Task: estimate the r²SCAN+rVV10 result for ZnSe(110) (F-43m)/Ba3V2O8(01-12) (R-3m).
Answer: work of separation 0.853 J/m², shortest nearest-neighbour distance across the interface 2.02 Å and interface dipole potential step ΔV 1.97 eV